Simulation summary

HSE06+D3(BJ) gives a neutral Bi vacancy (next to 1 Se and 5 Te) in Bi3Sb3Se2Te7 (space group P1) (30-atom cell, from the pure elements) (remark: doubtful: it includes the strain energy of another functional's geometry) a formation energy of 2.54 eV.